Computed values

In-Zn-O in the amorphous phase (In:Zn at. ratio 1:1), O atom (bonded to 2 In and 2 Zn; 2.91 Å from the defect) at an O vacancy (charge 0; the missing O was bonded to 2 In and 2 Zn; nearest metals Zn at 1.7 Å, In at 1.8 Å, In at 2.1 Å, Zn at 2.3 Å and Zn at 3.0 Å) / HSE06 on r2SCAN geometries (remark: such values missed their lab check; a learned potential made the glass) / quadrupole coupling C_Q of ¹⁷O: 3.62 MHz
a-InGaZnO4 (cooling rate 3 K/ps), O atom (of a hydroxyl; neighbours Zn at 1.90 Å (which has 4 O), Zn at 1.95 Å (4 O), Zn at 2.03 Å (5 O); H at 1.032 Å; 1.03 Å from the defect) at interstitial H (charge +1; as a hydroxyl; nearest metals Zn at 2.3 Å, Zn at 2.4 Å, Zn at 2.5 Å, Ga at 2.6 Å and In at 2.9 Å) / r2SCAN with a full core hole (remark: such values missed their lab check; a learned potential made the glass; includes a lasting rearrangement of the glass) / shift of the onset of the O K-edge absorption (relative to the same atom without the defect): 1.33 eV / shift of the centroid of the O K-edge absorption (relative to the same atom without the defect): 1.22 eV
polar orthorhombic (Pca21) Hf0.5Zr0.5O2 with Ba on 3.12% of the cation sites and compensating vacancies on 1.56% of the O sites, (001) film at +1% biaxial strain, one quasi-random Zr16Hf15BaO63 cell, uniform polarization reversal with oxygen crossing the cation planes, through Pbcm / DFT-PBEsol (remark: the same calculation in r2SCAN+rVV10 missed its lab check; real films switch at far lower fields) / intrinsic coercive field from the path's steepest slope (forward): 16.5 MV/cm / intrinsic coercive field from the path's steepest slope (backward): 16.4 MV/cm
TiSi [Pnma], Sn migration by the interstitial mechanism, axes b < c < a / PBEsol on r2SCAN geometries (remark: not checked against measurements) / migration barrier (along [100]): 2.24 eV / migration barrier (in all three dimensions): 2.95 eV / solution energy at the highest saddle (against bulk Sn): 7.77 eV / energy of the true interstitial above the lowest form, where it takes a host atom's site: 2.47 eV / migration barrier as a true interstitial, never resting on a host atom's site: 0.65 eV
beta-Si3N4, substitutional technetium on the silicon site, net spin 1 μB at charge 0 and 0 μB at charge -1 / DFT-r2SCAN (remark: such values missed their lab check) / relaxation energy (charge 0, from the geometry of charge -1): 0.63 eV / Huang Rhys factor (charge 0, from the geometry of charge -1): 12 / effective phonon energy (charge 0, along the 0/-1 configuration coordinate): 43 meV / relaxation energy (charge -1, from the geometry of charge 0): 0.64 eV / Huang Rhys factor (charge -1, from the geometry of charge 0): 12 / effective phonon energy (charge -1, along the 0/-1 configuration coordinate): 44 meV
pristine Cu(110), ordered monolayer of the carboxylic acid C19H38O2 (R-COOH → RCOO* + ½ H2, R = octadecyl) / r2SCAN+rVV10 on rev-vdW-DF2 geometries (remark: this kind of calculation missed its lab check) / packing density with the lowest energy per molecule (out of 3.72, 4.46 and 5.58): 4.46 molecules/nm²
corundum (Al2O3), substitutional magnesium on the aluminum site paired with substitutional carbon on the oxygen site, charge 0, spin 1/2, about C1 symmetry, nucleus: Al with 5 O at 1.85 to 1.98 Å and 1 C at 2.05 Å, 2.05 Å from the atom with the most spin / DFT-HSE06 / quadrupole coupling eQVzz/h of ²⁷Al: -5.03 MHz / field-gradient asymmetry η: 0.55 / net spin on the atom (in its Voronoi cell): 0.033 electrons / net s spin on the atom (in its PAW sphere): 0.006 electrons / net p spin on the atom (in its PAW sphere): 0.012 electrons / net d spin on the atom (in its PAW sphere): 0.007 electrons
pristine Co(0001), surface Co atom (bonded to 9 Co, and to Br and Hf of the adsorbate; 0.1 Å above the adsorbate-free surface's top heavy atom; one of 2 alike) beside intact adsorbed HfBr4, coverage 1.19 per nm² / r2SCAN ΔSCF on r2SCAN+rVV10 geometries (remark: its lab check passed, but had no case like this; about the mean of a spin-split line) / core-level Co 2p3/2 binding-energy shift (relative to the substrate's own line): -0.11 eV / initial-state part of the Co 2p3/2 shift (relative to the substrate's own line): -0.13 eV / final-state (screening) part of the Co 2p3/2 shift (relative to the substrate's own line): 0.02 eV
HF-mediated Al–O bond scission in the Al2O3 model cluster AlF2(H2O)-OAl(OH)2(H2O) in water, 3 further explicit waters, etchant at 1 mol/L, a path on which the metal first binds the new group / ωB97M-V/SMD//B3LYP-D4 (remark: this method missed its lab check; includes the metal's uptake of water; the metal may hold too few waters; forms with a further bridge, which can be much lower, were left out) / Gibbs energy of the reactant complex relative to the separated reactants (25 °C): -37.7 kJ/mol / Gibbs energy of the first transition state relative to the separated reactants (Al-F forms, 25 °C): -10.0 kJ/mol / Gibbs energy of the intermediate relative to the separated reactants (with the bond whole and a new group other than water on the metal, 25 °C): -60.5 kJ/mol / Gibbs energy of the second transition state relative to the separated reactants (Al-O breaks, 25 °C): -22.1 kJ/mol / Gibbs energy of the product complex relative to the separated reactants (25 °C): -45.2 kJ/mol
Ga-Zn-O in the amorphous phase (Ga:Zn at. ratio 2:1), Ga atom (with a share of the trapped electrons; neighbours O at 1.86, 1.88 and 2.03 Å; nearest metal Ga at 2.72 Å; 1.51 Å from the defect) at an O vacancy (charge 0; the missing O was bonded to 2 Ga and 1 Zn; nearest metals Ga at 1.5 Å, Ga at 1.7 Å, Zn at 2.6 Å, Zn at 3.2 Å and Ga at 3.6 Å) / DFT-r2SCAN (remark: a learned potential made the glass) / gain of s electrons in the atom's sphere (relative to the same atom without the defect): 0.08
NaCl [No. 225], mode I cleavage on (110), cut between atomic planes 1.98 Å apart, with Na and Cl outermost on both sides / DFT-r2SCAN / traction (at a rigid opening of 0.64 Å): 4.83 GPa
Al(CH3)2 adsorbed on Al-terminated Al3Ta(110) precovered with 5.7 I per nm², 1.4 nm² cell / r2SCAN+rVV10//rev-vdW-DF2 (remark: the same calculation in rev-vdW-DF2 missed its lab check on clean surfaces; an adsorbed state may be short-lived) / formation energy (against Al(s), CH4(g) and H2(g)): 0.43 eV
CoSi2 [No. 225], Cr_i migration / PBEsol on r2SCAN geometries (remark: not checked against measurements) / migration barrier (in all three dimensions): 3.23 eV / solution energy at the highest saddle (against bulk Cr): 2.66 eV
α-cristobalite SiO2(101) with 4.9 single silanols per nm², reaction O-AlMeCl* + H → O-AlMe* + HCl (ligand's removal by a hydrogen atom; following O-H* + AlMe2Cl → O-AlMeCl* + CH4; the grafted Al is bonded to one O and one OH of the surface), 1.63 nm² cell / transition-state theory on r2SCAN+rVV10 (remark: not checked against measurements) / log10 of the rate of crossing the barrier in s⁻¹ (from the gas at 1 Torr, per free site, 100 °C): -8.7 / log10 of the rate of crossing the barrier in s⁻¹ (from the gas at 1 Torr, per free site, 200 °C): -5.7 / log10 of the rate of crossing the barrier in s⁻¹ (from the gas at 1 Torr, per free site, 300 °C): -3.7 / log10 of the rate of crossing the barrier in s⁻¹ (from the gas at 1 Torr, per free site, 400 °C): -2.4
PtAl2 [No. 225], fluorite-type structure, in shear on (001) along [100], other stresses relaxed / RPBE (remark: past the first instability in r2SCAN) / true shear stress (at 8.8% shear strain): 2.85 GPa
rhombohedral perovskite LaAlO3, substitutional nitrogen on the oxygen site paired with substitutional magnesium on the aluminum site, in its lowest form at each charge / DFT-HSE06 (remark: rough, as the host's stress is far from linear; the supercell may bias an open shell's anisotropy; not checked against measurements) / transition level above the valence band top at a hydrostatic volume change of -1.5% (+4/+3): 0.082 eV / transition level above the valence band top at a hydrostatic volume change of +1.5% (+4/+3): 0.207 eV / transition level above the valence band top at +2% biaxial strain in the (001) plane (+4/+3): 0.179 eV / transition level above the valence band top at -1% strain under uniaxial stress along [100] in the most favourable orientation (+4/+3): 0.028 eV / transition level above the valence band top at +1% strain under uniaxial stress along [100] in the most favourable orientation (+4/+3): 0.111 eV
GeSi3 [No. 115], substitutional cobalt on the silicon site, an ordered alloy, on the 1c site with 4 Si neighbours at a mean 2.36 Å / r2SCAN with HSE06 band edges (remark: this method missed its lab check on levels) / zero phonon line (electron capture at charge +1): 0.63 eV
V_Si + 2H complex near the amorphous SiO2/amorphous InGaZnO4 interface, 1.8 Å into the amorphous SiO2 from interface 1 / DFT-HSE06 (remark: one site in one model; includes a wider rearrangement of the stack; not checked against measurements) / binding energy (positive if bound) relative to 2 free H atoms (charge +2 before and after): 9.33 eV / binding energy (positive if bound) relative to 2 free H atoms (charge +1 before and after): 8.78 eV / binding energy (positive if bound) relative to 2 free H atoms (charge 0 before and after): 8.89 eV / binding energy (positive if bound) relative to 2 free H atoms (Fermi level at the VBM of amorphous InGaZnO4): 9.33 eV / binding energy (positive if bound) relative to 2 free H atoms (Fermi level at mid-gap of amorphous InGaZnO4): 9.11 eV
reaction Cu(Cp)* → Cu* + (Cp)* on Al/Cu-terminated η2-CuAl(001) (axes b < c < a) / rev-vdW-DF2 (remark: this method puts whole depositions too far uphill) / reaction energy (each species adsorbed separately): 0.07 eV
HCHO* decomposition to HCO* + H* over Ru(0001) in the presence of coadsorbed ethylcyclopentadienyl (EtCp) at 1.9 nm⁻², 1.59 nm² cell / r2SCAN+rVV10//rev-vdW-DF2 (remark: the same calculation in rev-vdW-DF2 missed its lab check on clean surfaces' barriers; the clean surface's cell may differ in width) / energy of the transition state less that on the clean surface, both relative to the gas: -0.02 eV
diamond cubic Si [Fd-3m], Bi on Si's site next to a vacancy of Si, charge -1, spin 1, about C3v symmetry / PBEsol on HSE06 geometries / net spin on all the Bi atoms: 0.03 electrons / net spin on all the Si atoms: 1.97 electrons
Sb substituting for Si at the coincidence interface of tetragonal MoSi2(110) with O-terminated α-quartz SiO2(0001), one solute atom per 1.59 nm², matched at 9:7 surface cells, rotated by 19°, SiO2 strained by 4.4% and 4% / DFT-PBEsol (remark: the same calculation in r2SCAN missed its lab check; an idealized interface, with no sites tried inside the SiO2; the partner has distorted; the conductor would break within itself first; the fracture surfaces are metastable; the bare oxygen-rich face may have a lower form) / Rice-Wang change in the work of separation per solute atom (negative if embrittling) (solute on the MoSi2 fracture surface): -1.73 eV
reaction Pt(CH3)2(CO)2(g) + 5/2 O2(g) → Pt(s) + 2 CO2(g) + 2 CO(g) + 2 H2(g) + H2O(g) / r2SCAN+rVV10//rev-vdW-DF2 (remark: this method missed its lab check, putting depositions too far uphill) / electronic reaction energy: -8.63 eV / reaction free energy with each gas at 1 bar (200 °C): -10.89 eV / reaction free energy with each gas at 1 bar (300 °C): -11.29 eV / reaction free energy with each gas at 1 bar (400 °C): -11.69 eV
amorphous phase of In-Ga-Zn-O with 5:1:6 cation stoichiometry, O atom (bonded to 3 In at 2.01 to 2.07 Å), defect-free, quenched sample 5 / DFT-r2SCAN (remark: such values missed their lab check; a learned potential made the glass) / quadrupole coupling C_Q of ¹⁷O: 5.19 MHz / field-gradient asymmetry η: 0.36